DFT results

r²SCAN+SOC gives the HfSb2 (1 0 1) surface (space group No. 140) (9.0 Å film) a mean density of states in a window of roughly ±0.2 eV centred on EF of 0.369 states/eV per atom.

r2SCAN meta-GGA gives the La2ZnIn (1 1 0) surface (space group No. 123) (10.6 Å film) (remark: doubtful: the cells may differ in a second way, such as a distortion that only some of them made, so their differences needn't come from the stated change) a vacuum work function of 2.95 eV.

vdW-DF3-opt2 gives BaCa3Mg4P4H4 (space group No. 107) (remark: doubtful: it includes the strain energy of another functional's geometry) a ΔH_mix relative to BaMgPH (P4/nmm) and CaMgPH (P4/nmm) of 13.17 meV atom⁻¹.

HSE12s gives the ScTiIr (0 0 1) surface (space group No. 62) (7.7 Å film) (remark: doubtful: it includes the strain energy of another functional's geometry) a surface formation energy of 1.83 J m-2.

r²SCAN+SOC gives the CaPtCuGa2 (1 0 0) surface (space group No. 129) (8.5 Å film) (remark: doubtful: the cells may differ in a second way, such as a distortion that only some of them made, so their differences needn't come from the stated change) a mean density of states in a window of roughly ±0.2 eV centred on EF of 0.449 states/eV per atom.

r2SCAN meta-GGA predicts that a neutral Mn_Mg center (next to 1 Bi, 10 Mg and 1 Mn) in Mg14MnBi (space group No. 187) (32-atom cell) has a mean density of states in a window of roughly ±0.4 eV centred on EF of 0.441 states/eV per atom, a spin polarization ratio near the Fermi energy of -15.42 %, a net spin magnetization integrated over the cell of 11.52 μ_B and a largest atomic spin magnetic moment of 4.357 μ_B.

v2-sregTM predicts that Ru substituting for Sn in L12 Pt3Sn (space group Pm-3m) (1 in 8) has a mean density of states in a window of roughly ±0.4 eV centred on EF of 0.660 states/eV per atom, a spin polarization ratio near the Fermi energy of -0.27 % and a largest atomic spin magnetic moment of 0.520 μ_B.

GAM gives the Ir5Rh (1 1 0) surface (space group No. 38) (6.9 Å film) a vacuum work function of 4.96 eV.

DFT (PBEsol) predicts that a Pb_In center (site 1 of 5) in In5AlN4As2 (space group No. 156) (1 in 15) has a substitutional energy of 0.75 eV.

r2SCAN meta-GGA predicts that the (100) surface of KNaGdTaO5 (space group P4/nmm) (11.3 Å film) has an electron affinity (EA) of 0.80 eV.

MS-PBEl gives the (110) surface of LiMoOsAl (space group F-43m) (6.4 Å film) a vacuum work function of 3.94 eV.

r2SCAN meta-GGA gives a neutral Ni_Bi center in NiPtBi2O8 (space group No. 10) (24-atom cell) (remark: doubtful) a net spin magnetization integrated over the cell of 5.495 μ_B.

DFT (PBEsol) predicts that a Mn_Co center (site 1 of 2) in Sr2Co2O5 (space group No. 8) (1 in 8) has a lattice parameter a of 7.641 Å, a lattice parameter b of 15.46 Å, a lattice parameter c of 5.384 Å, an average distance from the impurity site to the 4 nearest atoms of 1.885 Å and a relative change in volume per atom of -0.442 %.

PET-OMat-S (machine-learned potential) predicts that the ordered SrMg0.5Zn0.5 (1 1 0) surface (space group No. 123) (13.7 Å film) has a surface formation energy of 0.43 J m-2.

HSE06 hybrid DFT predicts that CaF2-type NiSi2 has a mean density of states in a window of roughly ±0.4 eV centred on EF of 0.246 states/eV per atom.

r2SCAN meta-GGA gives a C_N center in Ca2BeN2 (space group No. 139) (1 in 10) a lattice parameter a of 3.562 Å, a lattice parameter c of 11.61 Å, a mean nearest-neighbor distance dNN of the dopant site of 1.644 Å and a relative change in volume per atom of 1.391 %.